fluorine at the [1-10] tilt Σ3 (112) symmetric coincidence-site-lattice grain boundary in BCC Mo, one solute atom per 0.73 nm² / GGA-PBEsol (remark: the same calculation in r2SCAN missed its lab check) / minimum segregation energy over all sites, relative to a substitutional site in bulk Mo (negative if bound) -0.82 eV